Calculated properties

| compound | space group | system | functional | formation enthalpy [eV] |
|---|---|---|---|---|
| Al₂NP | R3m, no. 160 | neutral missing N atom, pure-element reservoirs, 28-atom supercell | SevenNet-l3i5 (machine-learned potential) | 3.13 |